otherwise hydrogen-covered silicon (110) face, band of the Si-Cl stretch of Cl bonded to Si (one mode per cell) at the reacting site before the step Cl* + H* → HCl(g) (at two bonded surface atoms (Si-Cl and Ge-H)), 1.3 nm² cell by DFT-PBEsol (remark: not checked against measurements; rough, from few k-points) → infrared intensity per cell, sum of the two in-plane polarizations 67 km/mol
low-cristobalite SiO2(101) (single-silanol coverage: 4.9 nm⁻²), band of the antisymmetric C-H stretch of CH2 bonded to two C (2 modes per cell) at the reacting site after the step O-H* + SiMe3(NC4H8) → O-SiMe2(NC4H8)* + CH4, 1.6 nm² cell by DFT-PBEsol (remark: not checked against measurements; the product may have lower forms; rough, from few k-points) → infrared intensity per cell, sum of the two in-plane polarizations 14 km/mol
bare Rh(111), band of the symmetric Rh-N stretch of NH bonded to N and two Rh (mixed with the skeletal bend at NH bonded to N and two Rh; skeletal bend at Rh bonded to N and 9 Rh; one mode per cell) at the reacting site after the step N2H4 → NHNH2* + H* (N2H4 dissociates at a bond to H), 1.0 nm² cell by r2SCAN+rVV10 (remark: not checked against measurements; the product may have lower forms) → integrated IR absorption intensity per cell, polarised along the surface normal 0.4 km/mol
HfO2(-111) (monoclinic, hydroxylated, terminal OH 2.3/nm², bridging OH 2.3/nm²), band of the bend of OH bonded to two Hf (the 2nd highest in wavenumber of 3 such; one mode per cell) at the reacting site before the step O-H* + HfCp2Cl2 → O-Hf(C5H5)2Cl* + HCl, 1.3 nm² cell by rev-vdW-DF2 (remark: not checked against measurements; other bonds also changed, which the equation doesn't show) → integrated IR absorption intensity per cell, polarised along the surface normal 52 km/mol
bare Ru(0001), band of the skeletal bend at C bonded to O, two Ru and W (the 2nd highest in wavenumber of 3 such; one mode per cell) at the reacting site before the step W(CO)5* → W(CO)4* + CO* (earlier: W(CO)6 dissociates at its bond to CO), 1.0 nm² cell by DFT-PBEsol (remark: not checked against measurements) → integrated IR absorption intensity per cell, polarised along the surface normal 0.7 km/mol
Ge(100)-(2×1):H with one H bonded to each Ge of every dimer, band of the skeletal bend at N bonded to two C and Hf (mixed with the skeletal bend at Hf bonded to Ge and three N; torsion of CH3 bonded to N; one mode per cell) at the reacting site after the step Ge-H* + Hf(NMe2)4 → Ge-Hf(NMe2)3* + HNMe2, 1.3 nm² cell by DFT-PBEsol (remark: not checked against measurements; the product may have lower forms) → integrated IR absorption intensity per cell, polarised along the surface normal 1.0 km/mol
NH2/NH-terminated β-Si3N4(0001) (6.0 NH2 nm⁻², 6.0 NH nm⁻²), band of the rock of CH3 bonded to N (mixed with the antisymmetric N-C stretch of CH3 bonded to N; the 4th highest in wavenumber of 4 such; one mode per cell) at the reacting site after the step N-H* + SiMe2(NMe2)2 → N-SiMe2(NMe2)* + HNMe2, 1.5 nm² cell by DFT-PBEsol (remark: not checked against measurements; the product may have lower forms; rough, from few k-points) → infrared intensity per cell, sum of the two in-plane polarizations 0.9 km/mol
AlN(10-10), with one NH2 on each top Al and one H on each top N, band of the bend of NH bonded to Al and Hf (mixed with the Al-N stretch of NH2 bonded to Al; the higher in wavenumber of 2 such; one mode per cell) at the reacting site after the step N-H* + N-Hf(NH2)3* → (N)2Hf(NH2)2* + NH3 (earlier: HfCl4 binds at N-H and loses Cl as HCl, then NH3 replaces the grafted group's Cl with NH2, releasing HCl (three times)), 0.9 nm² cell by DFT-PBEsol (remark: not checked against measurements; the product may have lower forms) → integrated IR absorption intensity per cell, polarised along the surface normal 9.3 km/mol
amorphous InGaZnO4 with 6.9 OH/nm², band of the bend of OH bonded to Ga (the higher in wavenumber of 2 such; one mode per cell) at the reacting site before the step O-H* + O-AlCl2* → (O)2AlCl* + HCl (earlier: AlCl3 monomer binds at O-H and loses Cl as HCl), 1.2 nm² cell by DFT-PBEsol (remark: not checked against measurements; one small patch, and a learned potential made the glass; other bonds also changed, which the equation doesn't show; rough, from few k-points) → infrared intensity per cell, sum of the two in-plane polarizations 160 km/mol